| Compound | Case | Method | Remark | Initial-state part of the Ti 2p3/2 shift (relative to the substrate's own line) [eV] |
|---|---|---|---|---|
| TiO₂(001) (anatase, hydroxylated, terminal OH at 4.7 nm⁻²) | surface Ti atom (bonded to 5 O, and to O of the adsorbate; 1.6 Å below the adsorbate-free surface's top heavy atom) beside intact adsorbed acetylacetone (enol), θ = 0.78 nm⁻² | r2SCAN ΔSCF on r2SCAN+rVV10 geometries | the real surface's full reconstruction is left out; less sure for a transition metal in a compound | -0.09 |